Simulation summary

F8FePd2 [#12] by r2SCAN+U -> Fermi-level density of states 0.11 per eV per atom
BaPdSnGe2 [I4mm] by DFT (r2SCAN) -> Fermi-level density of states 0.35 per eV per atom
TaRu [Cmmm] by DFT (r2SCAN) -> Fermi-level density of states 0.81 per eV per atom
Fe3Ir [#194] by DFT (r2SCAN) -> Fermi-level density of states 0.75 per eV per atom
CoPt9Zn2 [P4/mmm] by DFT (r2SCAN) -> Fermi-level density of states 0.72 per eV per atom
Ca4InIr [#15] by DFT (r2SCAN) -> Fermi-level density of states 0.39 per eV per atom
RuSc8Sn2 [#71] by DFT (r2SCAN) -> Fermi-level density of states 0.74 per eV per atom
Sb2Si2Zr5 [#64] by DFT (r2SCAN) -> Fermi-level density of states 0.48 per eV per atom
CuPdPtSn [#216] by DFT (r2SCAN) -> Fermi-level density of states 0.37 per eV per atom
GeInMg2 [#11] by DFT (r2SCAN) -> Fermi-level density of states 0.26 per eV per atom
Mg7Ag2Au2 [Imm2] by DFT (r2SCAN) -> Fermi-level density of states 0.30 per eV per atom
AuBiCa4O [#107] by r2SCAN+rVV10 -> Fermi-level density of states 0.24 per eV per atom
CuHf2Ni2 [#127] by DFT (r2SCAN) -> Fermi-level density of states 0.63 per eV per atom
LaSb3 [#12] by r2SCAN+rVV10 -> Fermi-level density of states 0.36 per eV per atom
Mo2TaTe6 [#12] by r2SCAN+rVV10 -> Fermi-level density of states 0.21 per eV per atom
GeP3Sc8Te4 [#166] by DFT (r2SCAN) -> Fermi-level density of states 0.40 per eV per atom